[r2SCAN molecular dynamics] bare amorphous Al2O3, one impact of a neutral 5 eV H atom, incident along the normal, on a line that passes 0.79 Å from O 0.6 Å below the top and 0.88 Å from Al 1.2 Å below the top, slab at 0 K, depths below the host's highest atom, negative above it (remark: one trajectory, not a mean; a learned potential made the glass): projectile kinetic energy at 0.3 fs = 5.03 eV, projectile kinetic energy at 2.3 fs = 5.04 eV, projectile kinetic energy at 4.3 fs = 4.90 eV, projectile kinetic energy at 6.4 fs = 4.08 eV, projectile kinetic energy at 9.1 fs = 0.55 eV, projectile kinetic energy at 10.1 fs = 1.19 eV
[PBEsol ΔSCF on r2SCAN+rVV10 geometries] H-terminated Si₀.₅Ge₀.₅(100)-(2×1) (one H per dimer atom), C atom (in CH3O; bonded to 3 H and O) of reacted HCHO (turned into CH3O (with H from the slab, on Si)), adsorbate coverage of 0.82 per nm² (remark: one random arrangement of the alloy; other products may be lower): C 1s binding energy (referenced to the vacuum level of the adsorbate-free surface, calibrated to one measured line) = 290.78 eV
[r2SCAN ΔSCF] baddeleyite-type hafnium dioxide, interstitial Li complexed with S substituting for O, charge +1, on the O site with 3 Hf at 2.04 to 2.14 Å, atom: Li with 4 O at 1.82 to 2.14 Å, 3 Hf at 2.49 to 2.83 Å and 1 S at 2.68 Å, part of the defect (remark: such values missed their lab check, which had only other elements): Li 1s XPS chemical shift vs. Li on the Hf site (q = -3) = 1.28 eV, initial-state Li 1s binding-energy shift with respect to the Li_Hf defect with charge -3 = 2.03 eV, final-state screening term in ΔEB(Li 1s) relative to Li_Hf(q = -3) = -0.75 eV
[ωB97X-D3(BJ)] reaction of HfCl₄ with CH₃CH₂OH to form Hf(CH₃CH₂O)Cl₃ and HCl in the gas phase: Hf–Cl interatomic distance for the bond that reacts in the first reactant = 2.31 Å, Mayer bond order of the reacting Hf-Cl bond in the first reactant = 1.17, Hf Hirshfeld charge (first reactant) = 0.66 e, r(H-O) for the reacting bond of reactant 2 = 0.96 Å, Mayer bond order of the reacting H-O bond in the second reactant = 0.98
[r2SCAN+rVV10//rev-vdW-DF2] Co(CH₂CCH₂)(CO)* dissociation into Co(CO)* and CH₂CCH₂* on Co(0001) (remark: the same calculation in rev-vdW-DF2 missed its lab check; the saddle has no imaginary mode on a rigid slab; its magnetic state may differ from rev-vdW-DF2's; the top lies below the separated reactants or products): reaction barrier measured from the adsorbed reactant = 0.51 eV
[rev-vdW-DF2] amorphous SiO₂ with 4.1 OH/nm², band of the bend of OH bonded to Si (mixed with the Si-O stretch of OH bonded to Si; one mode per cell) at the reacting site before the step O-H* + O-Hf(NEtMe)3* → (O)2Hf(NEtMe)2* + HNEtMe (earlier: Hf(NEtMe)4 binds at O-H and loses NEtMe as HNEtMe), cell area 1.5 nm² (remark: not checked against measurements; one small patch, and a learned potential made the glass): infrared intensity per cell for polarization perpendicular to the surface = 1.1 km/mol
[ωB97X-D3(BJ)] TS for the homogeneous vapor-phase exchange of ligands that converts TaF₅ and GeH₄ into TaHF₄ and GeH₃F, singlet reaction channel: imaginary frequency magnitude = 238 cm-1, additional inter-reactant Ta–Ge bond distance = 3.18 Å, Mayer bond order for the additional inter-reactant Ta-Ge bond = 0.16, Hirshfeld partial charge summed over the first reactant's atoms = -0.15 e
[DFT-PBEsol] rutile TiO2 with 1 In for Ti and 1 Cl for O in 16 formula units, lowest arrangement found, stress-free, space group Cm, the ideal rutile cell's axes a ≤ b (remark: the same calculation in r2SCAN+rVV10 missed its lab check; the rutile cell can't hold a distortion that may lower it; the cell is polar, so this may be a frozen ferroelectric's response; undoped rutile TiO2 comes out much too soft): soft TO mode frequency for E ∥ a = 96 cm-1, soft-mode frequency along the b axis = 96 cm-1, frequency of the soft mode polarized along c = 43 cm-1, soft-mode fraction of the ionic dielectric constant along a = 0.23, soft-mode dielectric strength normalised to the sum over all polar phonons (E ∥ b) = 0.25, proportion of the ionic dielectric response along c arising from the soft phonon = 0.67
[PBEsol ΔSCF on HSE06 geometries] GeO₂ film on the Ge(001) substrate, Ge atom (bonded to 1 F at 1.73 Å, 1 O at 1.74 Å and 2 Ge at 2.43 to 2.47 Å; bonded to the added F; 0.9 Å into the Ge from the interface) at a Ge dangling bond (backed by two Ge and one O) with added F (charge 0; 0.1 Å into the Ge from the interface) in a stack (remark: atoms' shifts narrowly missed their lab check; one small model of the interface): Ge 2p binding energy shift with respect to the same atom without the defect = 0.47 eV, initial-state Ge 2p binding energy shift relative to the same atom in the defect-free structure = 0.30 eV, final-state (screening) contribution to the Ge 2p binding energy shift relative to the same atom in the defect-free structure = 0.17 eV
[r2SCAN-D4//ωB97X-D3(BJ)] product complex of the gas-phase abstraction Si(CH3)3(N(CH3)2) + F → Si(CH3)3(N(CH2)(CH3)) + HF, spin-1/2 state (remark: not checked against measurements): enthalpy relative to the separated reactants at 298 K = -237.3 kJ/mol
[HISS] 4H-silicon carbide, Mg substituting for Si complexed with Ge substituting for Si, Si(h) and Si(k) sites, total magnetization 1 μ_B (q = -1) and 0 μ_B (q = -2) (remark: the pair isn't bound at some charges): mass-weighted structural difference ΔQ = (Σ mi ΔR_i²)^½ between charge states -1 and -2 = 0.92 amu^½ Å, largest atomic displacement between the -1 and -2 charge states = 0.08 Å
[r2SCAN on HSE06 geometries] wurtzite AlN (P63mc), S on N's site next to a vacancy of Al, charge +1, spin 3/2, about Cs symmetry, nucleus: N with 3 Al at 1.88 to 1.90 Å, with the most spin, mean of 3 alike (remark: the ground state is unsure; in a test radical the isotropic part was over 25% off the all-electron value): ¹⁴N Fermi contact hyperfine constant = 17.1 MHz, ¹⁴N dipolar HFCC A_dip (A∥ = A_iso + 2A_dip) = 12.3 MHz
[r2SCAN-D4/SMD//B3LYP-D4 with no outer waters] aqueous conversion of [RuO2(C4H4O6)(H2O)] (trigonal bipyramidal, triplet, ligand bound by 1 alcohol O and 1 carboxyl O, protonated at alcohol O and carboxyl O) to [RuO2(C4H4O6)(H2O)2] (octahedral, triplet, ligand bound by 1 alcohol O and 1 carboxyl O, protonated at alcohol O and carboxyl O), balanced by liquid water; ligand, in any protonation state: L-tartrate (remark: not checked against measurements): ΔG°(25 °C) = 8.4 kJ/mol
[LAK on r2SCAN geometries] amorphous In-Ga-Zn oxide (In:Ga:Zn = 1:3:6), O atom (neighbours Ga at 1.88 Å (which has 4 O), Zn at 1.97 Å (4 O), Zn at 2.04 Å (3 O), In at 2.13 Å (5 O); 2.62 Å from the defect) at an O vacancy holding one H (charge +1; as H on metal; the missing O was bonded to 1 Ga and 3 Zn; nearest metals Zn at 1.8 Å, Zn at 1.8 Å, Zn at 2.7 Å, Zn at 2.9 Å and Ga at 2.9 Å) (remark: such values missed their lab check; a learned potential made the glass; includes a lasting rearrangement of the glass): NQCC C_Q for ¹⁷O = 1.93 MHz, asymmetry parameter η of the electric field gradient tensor = 0.56
[LDA on PBEsol geometries] ruthenium metal (P6₃/mmc), random distribution of Co on the Ru sublattice, concentration of 12.0 per 100 lattice sites, magnetic moments initialized parallel: N(EF) = 0.94 states/(eV atom)
[HSE06 ΔSCF on HSE06+D3(BJ) geometries] amorphous HfO₂ film on a monolayer of MoS₂, Mo atom (bonded to 5 S at 2.35 to 2.40 Å; 2.4 Å from the defect's centre; 3.0 Å into the monolayer MoS2 from the other interface) at an S vacancy (charge -1; spin moment 1 μB; 1.5 Å into the monolayer MoS2 from the interface) in a stack (remark: atoms' shifts narrowly missed their lab check; one small model of the interface; the mean of any spin-split line): Mo 3d binding energy shift with respect to the same atom without the defect = -0.87 eV
[DFT-r2SCAN] amorphous ternary oxide containing indium and gallium in a mole ratio of 1 to 2, Ga atom (bonded to 4 O; 3.69 Å from the defect) at an O vacancy (charge +2; the missing O was bonded to 1 In and 2 Ga; nearest metals Ga at 2.1 Å, Ga at 2.2 Å, In at 2.9 Å, In at 3.3 Å and Ga at 3.4 Å) (remark: such values missed their lab check; a learned potential made the glass): ⁷¹Ga quadrupole coupling C_Q (eQV_zz/h) = 16.0 MHz, asymmetry parameter η of the electric field gradient tensor = 0.46
[ωB97M-V//r2SCAN+rVV10] (110)-oriented NiF₂ surface, reaction Ni* + 2 F* + SiH4(g) → Ni vacancy + NiHF(g) + SiH3F(g) at a top Ni atom (originally bonded to 5 F), 1.20 nm² surface cell (remark: r2SCAN+rVV10 missed its lab check on which materials etch; a structure isn't fully relaxed): ΔE_rxn per atom removed (overall reaction) = 5.36 eV
[DFT-r2SCAN] zinc-blende GaAs (F-43m), S on As's site next to interstitial H, in its lowest form at each charge (remark: the pair may not be bound): lowest principal value of the defect elastic dipole, q = +2, Fermi energy at the valence-band maximum (expansion positive) = 4.2 eV, second-largest principal value of the elastic dipole tensor Pij at q = +2 with the Fermi level at the valence band edge (positive sign for expansion) = 4.7 eV, maximum eigenvalue of the elastic dipole tensor Pij for q = +2 and EF = E_VBM (positive = expansive) = 8.5 eV
[r2SCAN+rVV10 on rev-vdW-DF2 geometries] pristine Rh(111), ordered monolayer of the carboxylic acid C7HF5O2 (R-COOH → RCOO* + ½ H2, R = pentafluorophenyl), coverage 3.22 molecules nm⁻², 2 per surface cell (remark: not checked against measurements): average reaction energy per adsorbate (uncoated surface and gas as reference, negative = favourable) = -1.58 eV, work function Φ of the uncoated substrate = 5.24 eV
[ωB97M-V//ωB97X-D3(BJ)] intermediate of the gas-phase oxidative addition Rh(EtCp) + SiH2Cl2 → RhH(SiHCl2)(EtCp), triplet electronic state, with both the bonds the reaction breaks and those it forms (remark: not checked against measurements): enthalpy relative to the separated reactants at 298 K = -123.6 kJ/mol
[DFT-PBEsol] NbOI₂-type NbOBr₂ monolayer, at +2% strain along the halogen-bridged axis with the other axis held, in a form with no polar shift, on the polar form's lattice (remark: not checked against measurements): E_tot − E_tot(polar) = 17.79 meV per 8-atom cell
[PBEsol on rescaled r2SCAN geometries] ruthenium oxide (P4₂/mnm), V_O–P complex, P adjacent to 3 O, with Ru of the host shifted off the regular lattice sites (remark: not checked against measurements; run without spin, though r2SCAN would give the crystal moments): interstitial P–vacancy binding energy without zero-point correction (positive = attractive) = 2.05 eV, P–vacancy binding energy (relative to interstitial P, positive for attraction, with r2SCAN ZPE correction) = 2.06 eV
[DFT-HSE06] anatase titania, N substituting for O, spin magnetic moments of 0 and 1 μB in charge states +5 and +4, respectively (remark: it has rearranged away from the named sites; one charge is never the lowest (negative U); the host also self-traps holes; such energies were too low in their lab check): vertical emission energy for radiative hole capture at charge state +4 = 0.75 eV
[DFT-r2SCAN] extra Ag atom in OSG (SiCOH) in which one quarter of the bridges are CH₂, charge q = 0, average of all cells (remark: not checked against measurements; the glass is a bond-switching model): energy barrier to migrate 10 Å from the most stable site = 0.35 eV
[PBEsol ΔSCF on r2SCAN+rVV10 geometries] (111)-oriented bixbyite In₂O₃ with a bare surface, surface In atom (bonded to 5 O, and to Cl of the adsorbate; 1.1 Å below the adsorbate-free surface's top heavy atom; one of 3 alike) beside reacted ZrCl4 (split into Cl3Zr (on In and O) and Cl (on In)), adsorbate coverage of 0.56 per nm² (remark: its lab check passed, but had no case like this; other products may be lower): In 3d5/2 relative binding energy (substrate line set to zero) = 0.42 eV
[rev-vdW-DF2] the reaction CH3CO* → CH2CO* + H* on Al/Ru-terminated RuAl(110): d(C–H) at the transition state for the bond being cleaved = 1.58 Å, absolute value of the transition-state imaginary frequency, frozen slab = 822 cm-1, net adsorbate charge at the transition state from Bader analysis = -0.98 e, ΔE_ZPE‡ for the forward reaction = -0.14 eV
[HSE06 on r2SCAN+rVV10 geometries] antiparallel bilayer of Bi2Te3 in AbCaB CbAcB stacking, stacking listed bottom to top, anions in uppercase (remark: not checked against measurements): energy of the top of the valence band measured from the vacuum level on the upper side, at 0.04 of the distance from Γ to K = -5.422 eV, layer-resolved VBM weight (layer 1, numbered bottom to top) = 49 %, layer-resolved VBM weight (layer 2, numbered bottom to top) = 51 %, conduction band edge at Γ with respect to the vacuum level above the slab = -4.296 eV, contribution of layer 1 from the bottom to the conduction band minimum = 42 %, contribution of layer 2 from the bottom to the conduction band minimum = 57 %
[DFT-r2SCAN] O_i near the a-Al₂O₃/a-In₃GaZn₂O₈ interface, 2.3 Å from interface 1 on the amorphous Al₂O₃ side, 2 O neighbours at q = +2, 1 Al, 1 In and 1 Zn neighbours at q = -2 (remark: one site in one model; shallow levels aren't counted; the defect moves or rebonds away from this site; its depth differs with its charge): stable charge state at the a-In₃GaZn₂O₈ VBM = 1 e, charge state of lowest formation energy at the conduction band minimum of amorphous In₃GaZn₂O₈ = -2 e
[RPBE//rev-vdW-DF2] splitting of surface-bound Si₂H₆ into surface-bound SiH₃SiH₂ and H on the Co/Si-terminated (100) face of CoSi already carrying 3.4 CH₂CHCH₂ adsorbates per square nanometer, surface cell area 1.17 nm² (remark: the layer rearranges into a higher form than its reference, and a lower one may exist; an adsorbed state may be short-lived; it may split as it lands): reaction barrier measured from the adsorbed reactant = 0.11 eV
[PBEsol (partly with r2SCAN force constants) + T-matrix] zinc(II) oxide, Pd substituting for Zn, charge state +1, 3 unpaired electrons (remark: not checked against measurements; the defect's scattering is probably a little low; a charged defect's resonance can depend on the cell's size; leaves out scattering by the defect's spin or reorientation): lowest phonon scattering resonance frequency (sharp or broad) from phase-shift analysis = 1.9 THz
[HSE06 on r2SCAN geometries] non-crystalline In–Ga–Zn oxide with [In]:[Ga]:[Zn] = 3:1:1, O atom (bonded to 2 In and 2 Ga; to 2 In and 1 Ga without the defect; 3.46 Å from the defect) at interstitial H (charge -1; as a hydroxyl; nearest metals Ga at 2.5 Å, In at 2.7 Å, Ga at 2.7 Å, In at 2.9 Å and Ga at 3.1 Å) (remark: such values missed their lab check; a learned potential made the glass; it may ionize in a larger cell; metals trap two of the electrons, and in HSE06 such forms are almost never as stable as charge +1; includes a lasting rearrangement of the glass): NQCC C_Q for ¹⁷O = 3.89 MHz